Simulation summary

Q: What does r²SCAN+rVV10 give for ZnBeTeSe (R3m) (temperature: 300)?
A: The r2SCAN BTE lattice thermal conductivity along c at 300 K is 19.15 W/m-K and the κ<sub>L</sub> enhancement of the isotopically pure crystal over natural abundance at 300 K in r2SCAN with van der Waals interactions is 9.5 %.

Q: What does r2SCAN meta-GGA give for delafossite LaCuO2 (R-3m) (temperature: 300)?
A: The r2SCAN BTE lattice thermal conductivity along c at 300 K is 20.15 W/m-K and the r2SCAN gain in phonon thermal conductivity at 300 K with all elements monoisotopic is 0.4 %.

Q: What does r2SCAN meta-GGA give for Ca<sub>2</sub>N<sub>8</sub>Si<sub>5</sub> (Cc, No. 9) (temperature: 300)?
A: The r2SCAN BTE lattice thermal conductivity along c at 300 K is 7.65 W/m-K and the r2SCAN lattice thermal conductivity to linear CTE ratio κ<sub>L</sub>/α at 300 K is 2.33 MW/m.

Q: What does r²SCAN+rVV10 give for Sb2Te2Se (P-3m1) (temperature: 300)?
A: The r2SCAN BTE lattice thermal conductivity along c at 300 K is 0.63 W/m-K.

Task: estimate the r2SCAN meta-GGA result for ZnGa2GeN4 (Pmn21) (temperature: 300, grain: 20).
Answer: r2SCAN BTE lattice thermal conductivity along c at 300 K 95.43 W/m-K

Q: What does r2SCAN meta-GGA give for HfW3O8 (P3m1) (temperature: 300)?
A: The r2SCAN BTE lattice thermal conductivity along c at 300 K is 11.72 W/m-K.

Task: estimate the r2SCAN meta-GGA result for lanthanum bismuth thorium oxide (LaBiTh<sub>2</sub>O<sub>4</sub>) (P4/mmm, No. 123) (temperature: 300).
Answer: r2SCAN BTE lattice thermal conductivity along c at 300 K 3.16 W/m-K

Task: estimate the r2SCAN meta-GGA result for Be2SnGeP4 (P-4m2) (temperature: 300).
Answer: r2SCAN BTE lattice thermal conductivity along c at 300 K 27.64 W/m-K and r2SCAN gain in phonon thermal conductivity at 300 K with all elements monoisotopic 20.4 %

Q: What does r2SCAN meta-GGA give for copper mercury aluminum telluride (CuHg<sub>2</sub>AlTe<sub>4</sub>) (I-42m, No. 121) (temperature: 300)?
A: The r2SCAN BTE lattice thermal conductivity along c at 300 K is 1.06 W/m-K.

Task: estimate the r2SCAN meta-GGA result for magnesium sulfide (MgS<sub>2</sub>) (Pa-3, No. 205) (temperature: 300).
Answer: r2SCAN BTE lattice thermal conductivity along c at 300 K 11.44 W/m-K

Q: What does r2SCAN meta-GGA give for Ge<sub>2</sub>O<sub>6</sub>Ti (P4<sub>2</sub>/mnm, No. 136) (temperature: 300, grain: 20)?
A: The r2SCAN BTE lattice thermal conductivity along c at 300 K is 20.36 W/m-K.

Q: What does r2SCAN meta-GGA give for Ag2HgSiTe4 (I-4) (temperature: 300)?
A: The r2SCAN BTE lattice thermal conductivity along c at 300 K is 0.47 W/m-K.

Q: What does r²SCAN+rVV10 give for PtSnS4 (R-3m) (temperature: 300)?
A: The r2SCAN BTE lattice thermal conductivity along c at 300 K is 1.70 W/m-K.

Task: estimate the r²SCAN+rVV10 result for Lu<sub>2</sub>O<sub>2</sub>Se (P6<sub>3</sub>/mmc, No. 194) (temperature: 300).
Answer: r2SCAN BTE lattice thermal conductivity along c at 300 K 11.11 W/m-K

Q: What does r2SCAN meta-GGA give for FeGa<sub>2</sub>Al intermetallic (P-42<sub>1</sub>m, No. 113) (temperature: 300)?
A: The r2SCAN BTE lattice thermal conductivity along c at 300 K is 5.27 W/m-K.

Q: What does r2SCAN meta-GGA give for Al<sub>2</sub>GeN<sub>4</sub>Zn (Pmn2<sub>1</sub>, No. 31) (temperature: 300)?
A: The r2SCAN BTE lattice thermal conductivity along c at 300 K is 77.35 W/m-K.